Simulation summary

| Formula | Space group | System | experimental value | Theory | Refractive index at λ = 589 nm from the Bethe–Salpeter equation |
|---|---|---|---|---|---|
| ZnAl2SnN4 | I-4 | - | - | HSE06+BSE | 2.428 |
| AlGaMgSSeTe₂ | P1 | +1% biaxial strain in the (010) plane | - | G0W0+BSE | 2.713 |
| AlNaSSe | C2 | - | - | HSE06+BSE | 2.318 |
| beta-yttrium disilicate | C2/m | +1.5% biaxial strain in the (100) plane | unstrained Y2Si2O7 (phase not stated): refractive index = 1.744 (at 589 nm, greatest principal value) | HSE06+BSE | 1.845 |
| AsBaO₆Sb | P312 | at 16 GPa | - | HSE06+BSE | 1.922 |
| ordered LiGa₀.₅Al₀.₅O₂ | I4̄ | - | - | HSE06+BSE | 1.830 |
| Al₃AsP₂ | P3m1 | +1.5% uniaxial strain along [1-100] | - | HSE06+BSE | 3.224 |
| AcCsF₄ | P4/mmm | +1% uniaxial strain along [001] | - | HSE06+BSE | 1.602 |